Simulation summary

[r2SCAN] Ga1 Hf6 Sb2 (space group P-62m, No. 189): V/N = 21.0 Å3/atom